Calculated properties

We ran DFT (PBEsol) on TiNbAlC [P-3m1] (+3.6% uniaxial strain along [0001]) and found that its density of states within about 0.2 eV of the Fermi level is 0.306 states/eV per atom.
We ran vdW-DF-cx on TaWMo2N4 [Pmm2, orthorhombic] and found that its density of states within about 0.2 eV of the Fermi level is 0.459 states/eV per atom.
When tetragonal molybdenum(IV) oxide is calculated with r2SCAN meta-GGA, the density of states within about 0.2 eV of the Fermi level is 0.210 states/eV per atom, the spin polarisation near the Fermi level is 100 % and the largest spin moment on one atom is 1.861 μB.
When PtNiSi2 [Pmc21, orthorhombic] (fixed PtPdSi2 cell) is calculated with DFT (PBE), the density of states within about 0.2 eV of the Fermi level is 0.313 states/eV per atom.
We ran rev-vdW-DF2 on CaHfAu2Sn4 [P4/mmm] and found that its density of states within about 0.2 eV of the Fermi level is 0.484 states/eV per atom.
We ran WC on In2Ag3Sn2 [C2/m, monoclinic] and found that its density of states within about 0.2 eV of the Fermi level is 0.366 states/eV per atom.
We ran DFT (PBE) on Ca2AgGe [Amm2, orthorhombic] and found that its density of states within about 0.2 eV of the Fermi level is 0.598 states/eV per atom and its mean Fermi velocity is 3.818 10⁵ m/s.
We ran PBE+D3(BJ) on alpha-SnO [P4/nmm] (-1.2% biaxial strain in the (001) plane) and found that its density of states within about 0.2 eV of the Fermi level is 0.054 states/eV per atom, its energy relative to the unstrained cell is 2.905 meV/atom and its mean in-plane stress, positive in tension is -2.017 GPa.
When TaNbC2 [P4/mmm, tetragonal] is calculated with r2SCAN meta-GGA, the density of states within about 0.2 eV of the Fermi level is 0.328 states/eV per atom, the mean Fermi velocity is 8.856 10⁵ m/s, the shear modulus (Hill average) is 204.6 GPa, the Young's modulus (Hill average) is 507.4 GPa, the elastic constant C11 is 579.4 GPa and the elastic constant C12 is 229.2 GPa.
We ran DFT (PBE) on V2HfTa2C5 [Immm] (+1.6% biaxial strain in the (010) plane) (remark: doubtful: the k-mesh, or the interpolation on it, may be too coarse) and found that its density of states within about 0.2 eV of the Fermi level is 0.386 states/eV per atom.
When FeCoPt [C2/m, monoclinic] is calculated with DFT (PBEsol), the density of states within about 0.2 eV of the Fermi level is 0.939 states/eV per atom, the spin polarisation near the Fermi level is -61.20 % and the largest spin moment on one atom is 2.739 μB.
When LaNbInC [P63mc] is calculated with r2SCAN meta-GGA, the density of states within about 0.2 eV of the Fermi level is 0.641 states/eV per atom.
When MnFePtNi [Pmmm] (+2% biaxial strain in the (100) plane) is calculated with revPBE (remark: not the ground state), the density of states within about 0.2 eV of the Fermi level is 1.118 states/eV per atom, the spin polarisation near the Fermi level is -1.81 % and the largest spin moment on one atom is 3.031 μB.
We ran DFT-LDA on TiNbGe2 [Cmmm] (+3.6% shear strain between [010] and [001]) and found that its density of states within about 0.2 eV of the Fermi level is 0.552 states/eV per atom.
We ran revPBE on Hf2ZrTiN4 [P2/m] and found that its density of states within about 0.2 eV of the Fermi level is 0.354 states/eV per atom.
When Co2PdNiGe4 [Pm] (+1% uniaxial strain along [010]) is calculated with DFT (PBEsol), the density of states within about 0.2 eV of the Fermi level is 0.318 states/eV per atom, the energy relative to the unstrained cell is 0.179 meV/atom and the uniaxial stress, positive in tension is 0.675 GPa.
We ran DFT (PBEsol) on TiPdSi2 [Pmn21, orthorhombic] (-4.5% (001) biaxial strain) and found that its density of states within about 0.2 eV of the Fermi level is 0.451 states/eV per atom.
When SnCdTe2 [R-3m, rhombohedral] (P = 3 GPa) is calculated with DFT (PBEsol), the density of states within about 0.2 eV of the Fermi level is 0.283 states/eV per atom and the mean Fermi velocity is 7.141 10⁵ m/s.
When Zr3Ag3In2 [Pmm2, orthorhombic] is calculated with DFT-LDA, the density of states within about 0.2 eV of the Fermi level is 0.814 states/eV per atom.
When PtNi3Si4 [R3, rhombohedral] (P = 12 GPa) is calculated with MS2, the density of states within about 0.2 eV of the Fermi level is 0.325 states/eV per atom.
When TiMoS3 [P21/m, monoclinic] (-2.25% (001) biaxial strain) is calculated with WC, the density of states within about 0.2 eV of the Fermi level is 0.349 states/eV per atom.
When W5Co3Pt2 [P4/mmm, tetragonal] is calculated with r2SCAN meta-GGA, the density of states within about 0.2 eV of the Fermi level is 0.597 states/eV per atom.
When Sr2TiNbO6 [P4/mmm, tetragonal] (uniaxially strained by +2.4% along [110]) is calculated with optB88-vdW, the density of states within about 0.2 eV of the Fermi level is 0.201 states/eV per atom.
When MgTiCo6C2 [P4/mmm, tetragonal] is calculated with vdW-DF2 (remark: doubtful: the average over energy may be far from the value at the Fermi level itself, and can even change the other way), the density of states within about 0.2 eV of the Fermi level is 0.431 states/eV per atom.
We ran SCAN on Ta3NiSi4 [Pm] (-4.5% biaxial strain in the (001) plane) (remark: doubtful: the average over energy may be far from the value at the Fermi level itself, and can even change the other way) and found that its density of states within about 0.2 eV of the Fermi level is 0.344 states/eV per atom.
We ran WC on Li3TaTe4 [Pm-3m, cubic] and found that its density of states within about 0.2 eV of the Fermi level is 0.990 states/eV per atom.
We ran DFT (PBE) on HfNbTi2Si4 [Pmmm] (at 7.5 GPa) and found that its density of states within about 0.2 eV of the Fermi level is 0.536 states/eV per atom.
We ran DFT (PBEsol) on Mn2Cu3Ni3 [P-4m2, tetragonal] (remark: doubtful) and found that its density of states within about 0.2 eV of the Fermi level is 0.283 states/eV per atom and its spin polarisation near the Fermi level is 50.88 %.
We ran DFT (PBEsol) on FeCoNi [P3m1, trigonal] ([0001]–[1-100] shear strain: +2.4%) and found that its density of states within about 0.2 eV of the Fermi level is 1.226 states/eV per atom, its mean Fermi velocity is 2.442 10⁵ m/s, its spin polarisation near the Fermi level is -70.21 % and its largest spin moment on one atom is 2.506 μB.
We ran DFT (PBE) on Cr3Ga [Pm-3n, cubic] and found that its density of states within about 0.2 eV of the Fermi level is 0.660 states/eV per atom.
We ran PBE+U+D3(BJ) on MgAu2SiO4 [P-3m1, trigonal] and found that its density of states within about 0.2 eV of the Fermi level is 0.689 states/eV per atom.
When antifluorite Mg2Sn [Fm-3m] (at 3 GPa) is calculated with DFT (PBEsol) (remark: doubtful), the density of states within about 0.2 eV of the Fermi level is 0.056 states/eV per atom.